DFT (LDA) gives Sc2Ge3Te6 in No. 160 (-1% isotropic strain within the (0001) plane) a density of states within about 0.4 eV of the Fermi level of 0.232 states/eV per atom, an energy relative to the unstrained cell of 1.483 meV/atom and a mean in-plane stress, positive in tension of -0.934 GPa.
DFT-PBE predicts that GeZr3O8 in No. 115 has a density of 5.789 g/cm³, a mean distance to the nearest neighbour of 2.020 Å, a lattice constant a of 3.555 Å, a lattice constant c of 10.76 Å and a mean distance from the Ge site to its 4 nearest neighbours of 1.980 Å.
SevenNet-l3i5 (machine-learned potential) gives MnFe2Al in I4/mmm a volume of 11.5 Å³ per atom.
GFN1-xTB (tight binding) predicts that Sn2Si3CGe4 in Imm2 (+2% biaxial strain in the (001) plane, other dimensions held) has an energy relative to the unstrained cell of 9.815 meV/atom and a mean in-plane stress, positive in tension of 3.473 GPa.
MEAM (force field) predicts that Ni3Co in No. 166 has a lowest optical phonon at the zone centre (negative if imaginary) of 111.1 cm⁻¹.
DFT-PBE predicts that Fe4GaAlB4 in Cmmm (spins alternating (001) planes) has a density of states within about 0.2 eV of the Fermi level of 0.564 states/eV per atom, a largest spin moment on one atom of 1.409 μB and an energy relative to the ferromagnetic start of 42.97 meV per Fe atom.
DFT-PBEsol gives MgZnPI in P3m1 (remark: without LO-TO splitting) a highest zone-center phonon of 392 cm⁻¹.
GW (G0W0 from PBE) gives ordered Sn0.5Ge0.5O2 in No. 65 (-2% isotropic strain within the (001) plane) a calculated band gap of 2.95 eV.